We ran DFT-r2SCAN on an N vacancy near the interface of a Si3N4 layer on the polar faces of GaN (1.2 Å into the amorphous Si3N4 from interface 1, the Ga face, (0001), of GaN against Si3N4, total charge +2, reaction: H in the N vacancy → the vacancy + H on a nearby anion) (remark: one path at one site in one model; a higher saddle may be missing; more than one step, with one saddle converged; the products have a lower arrangement; not checked against measurements) and found that its reverse barrier is 2.39 eV.

When the reactant complex of the gas-phase abstraction Ru(CH2CHCHCH2)(PhEt) + H → Ru(cyclo[C(CHCH3)CHCHCHCHCH])(CH2CHCHCH2) + H2 (doublet; PhEt: ethylbenzene) is calculated with PBE0-D3(BJ)//ωB97X-D3(BJ) (remark: not checked against measurements), the enthalpy at 298 K relative to the separated reactants is -80.6 kJ/mol.

We ran DFT (LDA) on polar orthorhombic (Pca21) HfO2 with Lu on 3.12% of the cation sites and Nb on 3.12% of the cation sites (stress-free, one quasi-random Hf30LuNbO64 cell, single domain, axis 1 the long one and 3 along the polarization as counted from fluorite) (remark: not checked against measurements) and found that its elastic constant C11 is 425 GPa, its elastic constant C22 is 414 GPa, its elastic constant C33 is 398 GPa, its elastic constant C23 is 139 GPa, its elastic constant C13 is 134 GPa and its elastic constant C12 is 171 GPa.

When gaseous SbH2(SiH3) (name: dihydrido(silyl)antimony) is calculated with ωB97M-V//ωB97X-D3(BJ) (remark: the ion is at best metastable), the Sb 5p share of the extra electron's orbital in the relaxed anion is 44 %, the Si 3p share of the extra electron's orbital in the relaxed anion is 31 %, the Si 3s share of the extra electron's orbital in the relaxed anion is 13 %, the H 1s share of the extra electron's orbital in the relaxed anion is 7 % and the root-mean-square radius of the extra electron's orbital in the relaxed anion is 2.7 Å.

We ran ωB97M-V/SMD//B3LYP-D4 on the aqueous cleavage of the Y-O bond of Y(OH)2(H2O)-OY(OH)2(H2O) (a cluster model of Y2O3) by HF (3 further explicit waters, etchant at 1 mol/L, an alternative to the lowest path found, a path on which the metal first binds the new group) (remark: this method missed its lab check; the metal has fewer neighbors than in many solids, so may react far more easily than its film; the metal may hold too few waters; ωB97M-V's barriers on metals are below measured ones; forms with a further bridge, which can be much lower, were left out) and found that its Gibbs energy barrier at 25 °C (largest rise from the reactants or any minimum reached first) is 40.3 kJ/mol.

When H2O on P-dimer-terminated InP(100)-(2×2) with an H coverage of one per dimer (intact molecule, surface coverage 0.72 nm^-2) is calculated with ωB97M-V//r2SCAN+rVV10 (remark: not checked against measurements), the adsorption energy (negative if bound) is -0.43 eV.

We ran r2SCAN+rVV10 on wurtzite-type AlN with zinc substituted on 8.33% and zirconium on 8.33% of the cation sites ((0001) layer biaxially strained by +1%, one Al40Zn4Zr4N48 quasirandom cell, no configurational averaging) and found that its effective coordination number of N is 3.9 and its mean bond length of N is 1.922 Å.

When the Al(CH3)2BrCl* + TiBr3* ⟶ Ti(CH3)Br3* + Al(CH3)BrCl* step at the Al-terminated γ-TiAl (110) slab is calculated with optB88-vdW//rev-vdW-DF2 (remark: the same calculation in rev-vdW-DF2 missed its lab check; only an estimate, as no saddle converged; further bonds break past the saddle), the activation barrier from the separately adsorbed reactants is 0.80 eV.

We ran DFT (LDA) on wurtzite-type GaN with calcium substituted on 16.7% and hafnium on 16.7% of the cation sites ((0001) thin film under +2% biaxial strain, one quasirandom Ga32Ca8Hf8N48 supercell, monodomain state) (remark: not checked against measurements) and found that its elastic constant C11 is 236 GPa, its elastic constant C12 is 117 GPa, its elastic constant C13 is 108 GPa, its elastic constant C33 is 187 GPa and its elastic constant C44 is 74 GPa.

When the reaction Hf-O + NH3 → Hf-NH2 + H-O of one molecule with one Hf-O bond in amorphous phase of HfO2 (in the pre-reaction complex at one representative 2.04 Å Hf–O bond, attacked Hf coordinated by 6 O, leaving O by 3 Hf at 103° and 140° to that bond) is calculated with r2SCAN+rVV10 (remark: a learned potential made the glass; other bonds change too), the Bader charge of the attacked Hf is 2.65 e, the Bader charge of the leaving O is -1.32 e, the Bader charge of the molecule's N is -1.44 e and the Bader charge of the transferred H is 0.53 e.

When the initial uptake of MoCl5 after the inhibitor pyridine (100 Pa; a layer with a one-molecule gap in each cell wherever it stays) on bare Mo(110) against amorphous Si3N4 having 4.3 NH2 and 4.3 NH sites per nm² (precursor pressure at the surface 10 Pa) is calculated with transition-state theory on rev-vdW-DF2//r2SCAN+rVV10 (no better than guessing on published processes) (remark: this method missed its lab check on sticking probabilities; first steps on ideal surfaces, not a film's selectivity; one patch of a glass that a learned potential made; the limits are for a further step that takes 1 s or no time; the slab has a lower form; this approach missed its lab check on selectivity; uptake on Mo(110) may be too high; uptake on Si3N4 may be too high), the lower limit of log10 of the uptake rate on Mo(110) over that on Si3N4 (550 °C) is -2.6 and the upper limit of log10 of the uptake rate on Mo(110) over that on Si3N4 (550 °C) is 1.4.

When a cobalt atom occupying an aluminum lattice site in 2H-aluminum nitride (ground-state configuration in each charge state) is calculated with DFT-HSE06 (remark: not checked against measurements), the transition level above valence band (0/-1) is 2.11 eV, the pressure coefficient of the transition level's height above the valence band (0/-1) is 15 meV/GPa and the pressure coefficient of the transition level's depth below the conduction band (0/-1) is 29 meV/GPa.

When a Cl atom (bonded to Al) of intact adsorbed AlMe2Cl on (101) surface of α-cristobalite SiO2 with Si-CH3 groups at a coverage of 4.9 nm⁻² (surface coverage 0.61 nm⁻²) is calculated with PBEsol ΔSCF on r2SCAN+rVV10 geometries (remark: its lab check passed, but had no case like this), the core-level Cl 2p3/2 binding energy (from the vacuum level of the adsorbate-free surface, calibrated to one measured line) is 203.32 eV.

When the gas-phase reaction In(OtBu)3 + H2O → In(OH)(OtBu)2 + tBuOH is calculated with PBE0-D3(BJ) (remark: not checked against measurements), the reaction enthalpy at 298 K is 7.5 kJ/mol and the reaction entropy at 298 K and 1 bar is 46 J/(mol K).

When cobalt at a Σ5 coincidence-site-lattice symmetric tilt boundary in fcc Ir, (210) plane and [001] tilt axis (taking the place of iridium atoms, 3.03 solute atoms per square nanometre) is calculated with DFT (LDA), the magnetic moment of the Co solute is 1.13 μB.

We ran PBE0-D3(BJ)//ωB97X-D3(BJ) on the gas-phase dissociative ionization e⁻ + AsH2Et → AsH2⁺ + C2H5 + 2 e⁻ (remark: not checked against measurements) and found that its thermochemical threshold energy at 0 K is 12.00 eV.

We ran rev-vdW-DF2 on gaseous Cu2(C10H17N2)2 in the saturated vapor over solid Cu2(C10H17N2)2 (C10H17N2 has SMILES CC1(C)CC2CC(C)(C)[N-]C2=N1) (orthorhombic molecular crystal in Pbca with 4 formula units in the unit cell) (remark: this method missed its lab check on differences between like compounds; melting and decomposition are ignored; this method overstates metal-organics' vapor pressures, on average over tenfold; this functional's sublimation energies depend on the pseudopotentials) and found that its mole fraction (at the temperature where the vapor pressure is 1 Torr) is 1.

We ran RPBE on rescaled r2SCAN geometries on an unsupported (100) film with a thickness of 0.69 nm, made of cubic zirconium mononitride (space group Fm-3m, No. 225) ([001] transport, 3 ML slab, 300 K) (remark: not checked against measurements) and found that its ballistic conductance per width is 8.18 G₀/nm, its ballistic conductance per cross-sectional area is 0.916 ×10¹⁵ S/m², its ratio to the bulk's ballistic conductance per area is 0.889 and its ratio to the bulk's conductivity (at the same constant relaxation time) is 0.781.

We ran DFT-r2SCAN on the (110) surface of Al3Sc (space group Pm-3m) (L12 structure, 17.3 Å slab, relaxed in the 1×1 cell, cut between atomic planes 1.44 Å apart, with Al and Sc outermost on one side and Al on the other) and found that its work function (on the side cut with Al and Sc outermost) is 3.62 eV and its work function (on the side cut with Al outermost) is 4.10 eV.

When Rh_Ru substitutional defect in amorphous Ru50Ti50 (averaged over sites) is calculated with RPBE on r2SCAN geometries (remark: not checked against measurements; a learned potential made the glass), the substitution energy (against bulk Rh and bulk Ru) is -0.47 eV.

When AlB2-type YB2 (space group P6/mmm) is calculated with DFT-r2SCAN, the lattice constant a is 3.299 Å and the lattice constant c is 3.866 Å. As measured, it has a = 3.304, c = 3.846 Å (AlB2 type).

We ran LAK + Boltzmann transport with a constant mean free path on orthorhombic Al2LuNi (space group Cmcm, No. 63) (DFT-r2SCAN optimised structure, a0 < c0 < b0) (remark: the same calculation in r2SCAN missed its lab check; so anisotropic that a polycrystal's value can lie far from the mean) and found that its apparent carrier density from the size of the mean Hall coefficient at 295 K is 2.26 ×10²² cm⁻³ and its Hall mobility at 295 K per nm of mean free path is 1.66 cm²/(V s).

We ran DFT-r2SCAN on chromium at an interstitial site in diamond cubic silicon (space group Fd-3m, No. 227) and found that its distance from the Cr atom to its nearest neighbour, Si (charge +1) is 2.45 Å and its distance from the Cr atom to its nearest neighbour, Si (charge 0) is 2.41 Å.

We ran rev-vdW-DF2//r2SCAN+rVV10 on the etch step (*Ge)(*GeH)(*Si)Si(OH) + HF(g) + H2O(g) → (*GeH)(*Si)SiF(OH) + *GeH + H2O(g) (HF breaking the Si-Ge back bond, with H2O as the proton's relay) on Si0.5Ge0.5(100) with Si–OH and Ge–H on every dimer, alternating between the two sides of the row (Si site, nearest neighbors before the step: O 1.66 Å, Si 2.36 Å, Ge 2.39 Å, Ge 2.47 Å, bond broken: 2.39 Å, cell area: 1.22 nm²) (remark: r2SCAN+rVV10 missed its lab check on barriers; one random arrangement of the alloy) and found that its activation barrier (from the adsorbed state) is 1.77 eV, its transition-state energy (relative to the separated reactants) is 0.56 eV and its reverse barrier (from the adsorbed products) is 1.60 eV.

We ran rev-vdW-DF2 on the reaction RuCl2(CO)3* + Si* → RuCl(CO)3* + SiCl* on the Ru(0001) surface (remark: this method puts whole depositions too far uphill) and found that its reaction energy (each species adsorbed separately) is -0.53 eV.

When the gas-phase abstraction Ir(MeCp)(cod) + OH → Ir(cyclo[C(CH2)CHCHCHCH])(cod) + H2O (cod: 1,5-cyclooctadiene) is calculated with ωB97X-D3(BJ), the Hirshfeld charge on the Ir in the first product is 0.20 e, the O-H distance (new bond in the second product) is 0.96 Å, the O-H Mayer bond order (new bond in the second product) is 1.00 and the Hirshfeld charge on the O in the second product is -0.33 e.

When the gas-phase dissociative electron attachment e⁻ + B(tBu)Cl2 → B(tBu)Cl + Cl⁻ is calculated with r2SCAN-D4//ωB97X-D3(BJ) (remark: not checked against measurements), the thermochemical threshold energy at 0 K is 1.51 eV.

We ran DFT-r2SCAN on Sc on Ni's site in NiSi2 (space group Fm-3m) (remark: not checked against measurements) and found that its relaxation volume is 22.3 Å³, its slope of the formation energy with tensile biaxial strain in the (001) plane is -138 meV/% and its slope of the formation energy with tensile strain under uniaxial stress along [100] is -41 meV/%.

When the gas-phase reaction Si(CH3)3(N(CH3)2) + SiH3OH → Si(CH3)3(OSiH3) + HN(CH3)2 (second reactant: a molecular model of a lone silanol, in its smallest model; surface modeled: silica) is calculated with CCSD(T)//ωB97X-D3(BJ) (remark: not checked against measurements), the reaction enthalpy at 298 K is -67.5 kJ/mol.

When interstitial H at the C core of the Frank partial of vacancy type in SiC (space group P63mc) (4H polytype, Burgers vector 1/4[0001], line along ⟨11-20⟩, fault plane (0001), lowest core structure found, one defect per 12.3 Å of line) is calculated with DFT-r2SCAN (remark: this method missed its lab check in Si), the binding energy to the dislocation (positive if they attract, Fermi level 0.57 eV above the valence band) is 2.26 eV and the binding energy to the dislocation (positive if they attract, Fermi level 1.74 eV above the valence band) is 2.05 eV.

We ran PBE0-D3(BJ) on the gas-phase reaction BF3(OMe2) → BF3 + Me2O (remark: this method missed its lab check) and found that its bond dissociation enthalpy at 298 K is 53.8 kJ/mol and its reaction entropy at 298 K and 1 bar is 155 J/(mol K).

We ran r2SCAN+rVV10 on a surface O atom (bonded to H and Zr, and to C of the adsorbate; 0.7 Å above the adsorbate-free surface's top heavy atom) beside intact adsorbed hexafluoroacetylacetone (enol) on ZrO2(-111) (monoclinic, hydroxylated, bridging OH at 4.5 nm⁻²) (surface coverage 0.75 nm⁻²) (remark: at best metastable, as a reacted form is lower; a bond of the surface opens) and found that its bond length O-H is 0.97 Å, its bond length O-Zr is 2.42 Å and its bond length O-C (to the adsorbate) is 1.47 Å.